DFT-r2SCAN predicts that a free-standing (110) nanofilm (thickness 1.42 nm) of cubic NiAl (nickel monoaluminide) [No. 221] (7 atomic layers) has an electronic density of states at the Fermi energy, N(E<sub>F</sub>) of 0.466 states/(eV atom).